Task: estimate the r2SCAN result for dilute-limit Ga incorporation in Zr₄N in Cmce, orthorhombic.
Answer: solution energy of Ga 0.42 eV, Ga solution enthalpy at saturation 2.21 eV and Ga solute misfit volume ΔV -6.5 Å³

Task: estimate the r2SCAN result for dilute-limit Ga incorporation in MnFe₃Si₄ in R3, rhombohedral.
Answer: solution energy of Ga 0.33 eV, Ga solution enthalpy at saturation 0.38 eV, Ga solute misfit volume ΔV 4.5 Å³ and enthalpy of solution at saturation relative to that from the pure element 0.05 eV